First-principles data

1. S + V system (two neutral atoms in free space), lowest-energy state found, with respect to the isolated atoms: scalar-relativistic r2SCAN (remark: not checked against measurements) interatomic potential energy U(r) at r = 0.5 Å 792.4 eV, interatomic potential energy U(r) at r = 0.6 Å 471.1 eV, interatomic potential energy U(r) at r = 0.7 Å 295.3 eV
2. Pt(110) surface carrying 18.4 adsorbed chlorine atoms per nm², with no termination before adsorption, removal of one surface atom as PtCl2(g), 0.87 nm² slab cell: RPBE//r2SCAN+rVV10 (remark: not checked against measurements; a rebuilt layer, which a real surface needn't reach; an upper bound) energy required for removal at the least strongly held site found, any ligands being taken from the surface 2.09 eV
3. RuSi(110) surface process RuF5* + SiCl3* → RuF4* + SiCl3F* (CsCl-type crystal, terminated by Ru and Si atoms): optB88-vdW//rev-vdW-DF2 (remark: the same calculation in rev-vdW-DF2 missed its lab check; only an estimate, as no saddle converged; further bonds break past the saddle) E_act vs. separately adsorbed reactants 1.36 eV
4. shorted GaN thin-film capacitor (wurtzite structure, (0001) orientation) with TiB2(0001) electrodes terminated by boron, single-domain film of 8 cation layers, abrupt interfaces, AlB2-type TiB2 coherently strained to the film: PBEsol with a finer k-mesh on r2SCAN+rVV10 geometries (remark: the same calculation in HSE06 missed its lab check; the electrode is strained by up to 5.2%; carriers spilled into the film in r2SCAN+rVV10, so barriers and fields reflect a pinned band edge, not the interface; in GaN, electron barriers came out too high and hole barriers too low) n-type Schottky barrier with polarisation pointing away from the interface -0.23 eV, Φ_n (P pointing toward the interface) 1.14 eV, hole Schottky barrier height with polarization pointing away from the interface 2.11 eV, hole barrier height for polarization directed toward the interface 0.73 eV
5. aqueous [CeF6]³⁻, octahedral, doublet: B3LYP-D4/C-PCM with no outer waters zero-point energy 15.1 kJ/mol, harmonic frequency of the symmetric cerium–ligand stretching mode 369 1/cm, ligancy of Ce 6
6. SiCl2_ads on rhodium (111): r2SCAN+rVV10//rev-vdW-DF2 (remark: the same calculation in rev-vdW-DF2 missed its lab check on binding energies; the slab's lower magnetic state isn't used) adsorption Gibbs free energy ΔG_ads(T, p) at T = 200 °C and p = 10 Pa, harmonic approximation -2.70 eV, adsorption Gibbs free energy ΔG_ads(T, p) at T = 300 °C and p = 10 Pa, harmonic approximation -2.44 eV, adsorption Gibbs free energy ΔG_ads(T, p) at T = 400 °C and p = 10 Pa, harmonic approximation -2.19 eV
7. SiICH3(ads) → SiCH3(ads) + I(ads) on the Mo(110) surface: harmonic transition-state theory on optB88-vdW//rev-vdW-DF2 (remark: the same calculation in rev-vdW-DF2 missed its lab check on barriers; no saddle, as the path falls straight to the products; a reactant or product has no intact minimum) log10 k_b (s⁻¹ per site, unit coverages) at 300 °C -0.3
8. freestanding (110)-oriented cubic Fm-3m ZrO2 thin film with a thickness of 8 cation layers, after adsorption of 3 H2O per 36 Å² on each of the two surfaces: one-shot HSE06 on r2SCAN+rVV10 orbitals and geometries (remark: not checked against measurements) polymorph energy of the bulk from which the slab was cut, measured from the monoclinic (P21/c) bulk 174.4 meV per cation
9. gas-phase dissociation RuCp(CO)⁻ → RuCp⁻ + CO: ωB97M-V//ωB97X-D3(BJ) (remark: not checked against measurements; a ground state's spin is unsure) dissociation energy (T = 0 K) 2.76 eV
10. an isolated pair of neutral Ne and As atoms, lowest electronic state found, spin-unrestricted: scalar-relativistic r2SCAN ⟨S²⟩ value at R = 1.6 Å 0.76, ⟨S²⟩ value at R = 1.8 Å 0.76, ⟨S²⟩ value at R = 2 Å 3.75, ⟨S²⟩ value at R = 2.2 Å 3.75, ⟨S²⟩ value at R = 2.4 Å 3.75, ⟨S²⟩ value at R = 2.6 Å 3.75
11. loss of one H atom from adsorbed SiH2I2 to the surface, forming SiHI2* and H*, on Si-terminated Mo3Si(110): harmonic transition-state theory on optB88-vdW//rev-vdW-DF2 (remark: the same calculation in rev-vdW-DF2 missed its lab check on barriers; it probably has a faster way to split) log10(k_1/s⁻¹), forward step, T = 200 °C 12.4, log10(k_1/s⁻¹), forward step, T = 300 °C 12.6, log10(k_1/s⁻¹), forward step, T = 400 °C 12.7, log10 k_b (s⁻¹ per site, unit coverages) at 300 °C 10.3, log10 of the reactive sticking coefficient at 300 °C 0.0
12. V_O near the a-HfO2/a-In3GaZn2O8 interface, 1.2 Å into the amorphous In3GaZn2O8 from interface 1, total charge +1, reaction: H in the O vacancy → the vacancy + H on a nearby anion: r2SCAN + harmonic transition-state theory (remark: one path at one site in one model; only H's modes are counted; no tunnelling; not checked against measurements) forward H/D kinetic isotope effect at 125 °C 1.7, forward H/D kinetic isotope effect at 400 °C 1.5
13. gaseous PtBr2, name: platinum dibromide: ωB97X-D3(BJ) centre-to-ligand Pt–Br distance 2.287 Å, θ(Br–Pt–Br) 180 °
14. Ru self-diffusion along the coincidence interface of Ru(0001) with Ti(0001), surface cell ratio 16:13, misorientation 13.9°, Ti strain ε1 = 2.2%, ε2 = 2.2%: DFT-r2SCAN (remark: this method missed its lab check; an idealized interface; metastable, as the host can rebuild around the defect) ruthenium vacancy migration barrier in the [2-1-10] direction 1.34 eV, ruthenium vacancy migration barrier in the [01-10] direction 1.34 eV, Ru SIA migration energy along [2-1-10] 0.63 eV, Ru SIA migration energy along [01-10] 0.63 eV
15. bixbyite In2O3 in Ia-3, Ge migration by the interstitial mechanism, path: the lowest for long-range travel, charge +2: DFT-HSE06 (remark: a rival form or path lies close; not checked against measurements) migration volume ΔV_m = ∂E_m/∂P 3.4 Å³, strain derivative of the migration barrier for biaxial strain in the (001) plane (tensile positive), minimum over orientations -91 meV/%, strain derivative of the migration barrier for biaxial strain in the (001) plane (tensile positive), maximum over orientations 43 meV/%, minimum strain derivative of the migration barrier over orientations, uniaxial stress along [110] (tensile strain positive) -100 meV/%, largest (most positive) strain coefficient of the migration energy among orientations, under uniaxial tension along [110] 56 meV/%
16. In-Ga-Zn oxide (amorphous, 2:1:2 metal atomic ratio), Zn atom (bonded to 4 O; 3.80 Å from the defect) at an O vacancy (charge 0; the missing O was bonded to 3 In and 1 Ga; nearest metals Ga at 1.8 Å, In at 2.0 Å, In at 2.4 Å, In at 2.5 Å and Ga at 3.5 Å): LAK on r2SCAN geometries (remark: such values missed their lab check; a learned potential made the glass) electric quadrupole interaction constant C_Q(⁶⁷Zn) 25.0 MHz
17. gaseous V(OiPr)3⁻, quartet, anion of: triisopropoxovanadium: ωB97X-D3(BJ) V partial atomic charge (Hirshfeld) 0.27 e, Hirshfeld charge on each isopropoxo ligand -0.43 e, Hirshfeld spin density on V 2.77, Hirshfeld spin population on each isopropoxo ligand 0.07
18. rutile TiO2 supercell (8 formula units) containing 1 oxygen vacancy and 1 Mg substituting for Ti, lowest-energy configuration in the search, zero-stress geometry, symmetry Cm, a ≤ b along the parent rutile axes: DFT (LDA) (remark: not checked against measurements) cell length a 4.565 Å, b 4.565 Å, length of lattice vector c 2.952 Å, unit-cell volume per formula unit (V/Z) 30.76 Å³, maximum angular distortion of the unit cell from 90° 1.5 °
19. reaction of Ge(OH)F2–OGe(OH)3 (model compound for GeO2) with HF and the H3O⁺ ion that cleaves the Ge–O linkage in water, 1 M pre-complexed etchant, +3 explicit H2O, associative route: LC-ωPBE-D3(BJ)/SMD//B3LYP-D4 (remark: this method missed its lab check) activation free energy at 25 °C (largest rise from the reactants or any earlier minimum, on or off the pathway) 39.8 kJ/mol, log10 k (Eyring, per bond, k in s⁻¹, 25 °C, 1 M preassociated etchant) 5.8
20. CH3I on the Al-terminated (001) surface of θ-phase CuAl2: r2SCAN+rVV10//rev-vdW-DF2 (remark: the same calculation in rev-vdW-DF2 missed its lab check) ΔE_ads (negative for stable adsorption) -0.53 eV, formation energy referenced to gas-phase CH4, HI and H2 0.20 eV
21. reaction Ir(MeCp)(cod)* → Ir(cyclo[CCH2CH2CHCHCH2CH2CH])(MeCp)* + H* on Ir(111) precovered with 0.6 (MeCp) per nm², 1.61 nm² cell, cod: 1,5-cyclooctadiene: RPBE//rev-vdW-DF2 (remark: it binds differently on the clean surface; the clean surface's value is doubtful) transition-state destabilization relative to the clean surface, both energies referenced to the gas (positive = less stable) 0.47 eV
22. [Pb(NH3)2(H2O)2]2+ cation in aqueous media, distorted seesaw, singlet: B3LYP-D4/C-PCM with no outer waters oxygen–hydrogen bond length for the most positive hydrogen 0.971 Å, zero-point energy 320.1 kJ/mol, ligancy of Pb 4
23. gas-phase dissociative electron attachment e⁻ + HSCH2CH2SH → CH2CH2SH⁻ (as loosely held pieces) + SH, parent molecule: 1,2-ethanedithiol: B2GP-PLYP-D3(BJ)//ωB97X-D3(BJ) (remark: not checked against measurements) 0 K thermochemical threshold energy 1.04 eV
24. gas-phase reaction NbF5(AsH3) → NbF5 + AsH3: ωB97M-V//PBE0-D3(BJ) (remark: not checked against measurements) bond dissociation energy at 298 K (as an enthalpy) 35.0 kJ/mol, Gibbs free energy of reaction at 298 K and 1 bar -8 kJ/mol, Gibbs free energy of reaction at 500 K and 1 bar -39 kJ/mol, Gibbs free energy of reaction at 700 K and 1 bar -69 kJ/mol
25. Mo_1 on monolayer MoTe2: transition-state theory on r2SCAN+rVV10 (remark: this method missed its lab check on barriers; the adatom is metastable, as it's lower once it enters or rearranges the surface; functionals disagree on its spin) single-path hopping rate in the most favourable direction at 25 °C 2.2e+09 s⁻¹, single-path hopping rate in the most favourable direction at 100 °C 9.1e+09 s⁻¹, single-path hopping rate in the most favourable direction at 250 °C 4.7e+10 s⁻¹, single-path hopping rate in the most favourable direction at 400 °C 1.2e+11 s⁻¹
26. gaseous Ga(NEt2)2, name: bis(diethylamido)gallium: B2GP-PLYP-D3(BJ)//ωB97X-D3(BJ) (remark: not checked against measurements) vertical ionization energy 6.54 eV, adiabatic ionization potential 5.56 eV, EA_v 0.88 eV, electron affinity E(optimized neutral) − E(optimized anion) 1.53 eV, anion vertical detachment energy 1.87 eV
27. gaseous [ScH3]2: PBE0-D3(BJ) r_min(Sc–H), centre to ligand 1.832 Å, maximum Sc-H distance between the central atom and its ligands 1.966 Å, intrinsic atomic orbital partial charge on the central scandium 1.07 e, QTAIM charge on the central Sc 1.81 e, distance between the two central atoms 2.491 Å
28. low-density non-crystalline InGaZnO4 (mass density 4.75 g/cm³), Zn atom (bonded to 5 O at 1.94 to 2.18 Å), sample 3, generated by quenching, no defect introduced: HSE06 on r2SCAN geometries (remark: such values missed their lab check; a learned potential made the glass; the sign means little, as η is near 1) electric quadrupole interaction constant C_Q(⁶⁷Zn) 9.0 MHz
29. one Cu atom on free-standing monolayer h-BN with a divacancy, where it lands, in a periodic sheet of 70 atoms: r2SCAN+rVV10 E_HOMO − E_vac (atom side) -5.85 eV, bottom empty electronic level, measured from the vacuum level on the side where the atom sits -4.94 eV
30. ZnF2(110) plus one ZnF2 unit, reaction Zn(acac)2* → Zn(acac)2(g) at the added Zn atom (originally bonded to 5 F), 1.65 nm² slab cell: rev-vdW-DF2//r2SCAN+rVV10 (remark: not checked against measurements) energy to desorb the etch product 2.11 eV
31. initially unpassivated, dimerized silicon (100) in the buckled p(2×2) structure, after adsorbing 13.5 chlorine atoms per nm², removal of one surface atom as SiCl3(g), 1.18 nm² slab cell: r2SCAN+rVV10 (remark: not checked against measurements; a rebuilt layer, which a real surface needn't reach; an upper bound) energy required for removal at the least strongly held site found, any ligands being taken from the surface 2.33 eV
32. pristine Ru(0001) compared to a-SiO2 with a surface OH density of 4.1 per nm², initial uptake of bis(ethylcyclopentadienyl)ruthenium after the inhibitor bis(dimethylamino)dimethylsilane (100 Pa; a layer with a one-molecule gap in each cell wherever it stays), P_prec = 10 Pa: transition-state theory on optB88-vdW//r2SCAN+rVV10 (no better than guessing on published processes) (remark: r2SCAN+rVV10 missed its lab check on sticking probabilities; first steps on ideal surfaces, not a film's selectivity; one patch of a glass that a learned potential made; the limits are for a further step that takes 1 s or no time; the slab has a lower form; this approach missed its lab check on selectivity; uptake on Ru(0001) may be too high; uptake on SiO2 may be too high) lower limit of the common logarithm of the Ru(0001)-to-SiO2 uptake-rate ratio at 150 °C 0.0, orders of magnitude by which uptake on Ru(0001) is faster than on SiO2 at 150 °C, upper limit 23.3